Simulation summary

DFT (r2SCAN) gives MnPtSi(101) surface (Pnma) an electron work function of 4.26 eV.
r2SCAN+rVV10 gives K₃BiSe₃ (P2₁3) a mass per unit volume of 4.12 g cm⁻³, an E_compound − E_competing phases of -43 meV per atom and a cohesion energy of 3.04 eV per atom.
r2SCAN+rVV10 gives PtSbSe2S2 (P3m1) a formation enthalpy of -0.28 eV per atom.
DFT (r2SCAN) predicts that tausonite (SrTiO₃) has a mass per unit volume of 5.11 g cm⁻³, an E_compound − E_competing phases of -46 meV per atom and a cohesion energy of 6.44 eV per atom. In experiments on it, the density is 5.12 g/cm³ (293 K).
DFT (r2SCAN) predicts that SrCo₇Si₃ (P4/nmm) has a calculated electronic band gap of 0.00 eV.
DFT (r2SCAN) gives Li₂HfN₂ (R3̄m) a calculated electronic band gap of 2.18 eV.
DFT (r2SCAN) gives Ta₁₅C₁₃ (C2/m) a net magnetic moment μ of 0.00 μB per atom.
DFT (r2SCAN) predicts that Na₂Mg₅Al₄P₈ (P1) has a formation enthalpy of -0.72 eV per atom.